First-principles data

LDA gives ordered Mg₀.₃₇₅Zn₀.₆₂₅O (Cm) ((100) in-plane biaxial strain of -2.25%) a hole mass (harmonic mean over directions) of 0.695 m_e.
GGA-PBE predicts that Ag₂HfMoO₆ (R3̄) has a hole mass (harmonic mean over directions) of 2.056 m_e.
GGA-PBE predicts that a sheet of ZrSn2S3Se3 (on the lattice of TiSn2S3Se3) has a hole mass (harmonic mean over directions) of 0.208 m_e.
GGA-PBE gives YInN₂ (P4/nmm) a hole mass (harmonic mean over directions) of 0.730 m_e, a shear modulus (Hill average) of 98.51 GPa, a Young's modulus (Hill average) of 243.6 GPa, an elastic constant C11 of 279.3 GPa and an elastic constant C12 of 57.11 GPa.